{"formula": "CuPt₄CoFe₂", "sg": "P4mm, #99", "xc": "r2SCAN", "calculated band gap [eV]": 0.00}
{"formula": "AgCd2GaTe4", "sg": "Cm", "xc": "HSE06", "calculated band gap [eV]": 0.39}